With r2SCAN, we obtain for Ca2PbZr3O9 [Pnma, No. 62] a formation energy per atom of -3.29 eV per atom.
Calculations on Li2Ca7Mg12P12S2 [P3m1, No. 156] with HSE06 yield a formation energy per atom of -1.18 eV per atom.
Calculations on Li4Rh [I4/m, No. 87] with PBEsol yield a formation energy per atom of -0.01 eV per atom.
With r2SCAN, we obtain for Ta9Ir8AuGa2Ge7 [I-4m2, No. 119] a formation energy per atom of -0.63 eV per atom.
With r2SCAN, we obtain for Sc2MgTiB4N2 [R3m, No. 160] a formation energy per atom of -1.20 eV per atom.
With r2SCAN, we obtain for CsAgCuTaTe4 [Pma2, No. 28] a formation energy per atom of -0.56 eV per atom.
With r2SCAN+rVV10, we obtain for Mg19BeSe19S [R3m, No. 160] a formation energy per atom of -1.43 eV per atom.
Calculations on LiAlC [F-43m, No. 216] with r2SCAN yield a formation energy per atom of -0.20 eV per atom.
Calculations on ordered FeSe1.5S0.5 [Pc, No. 7] with r2SCAN+rVV10 yield a formation energy per atom of -0.38 eV per atom.
With HSE06, we obtain for Al4GeSiAs4 [Pmn21] a formation energy per atom of -0.46 eV per atom.
Calculations on VO2F [C2/m, No. 12] with r2SCAN+U+rVV10 yield a formation energy per atom of -2.44 eV per atom.
Calculations on Ca2ZnSiTe [R3m, No. 160] (NSP calculation) with HSE06 yield a formation energy per atom of -0.95 eV per atom.
With r2SCAN, we obtain for Fe3Pd2SiSe12 [C2/c, No. 15] a formation energy per atom of -0.30 eV per atom.
Calculations on Ba3La2Ge2Te4 [R3m, No. 160] with r2SCAN+rVV10 yield a formation energy per atom of -1.62 eV per atom.
Calculations on Mn2OsGa [F-43m, No. 216] with OFR2 yield a formation energy per atom of -0.10 eV per atom.
With r2SCAN, we obtain for CuZn2AlTe4 [I-4, No. 82] a formation energy per atom of -0.49 eV per atom.